SnBr2I2 (#15) / HSE06+D3(BJ) / ΔEf: -0.88 eV atom⁻¹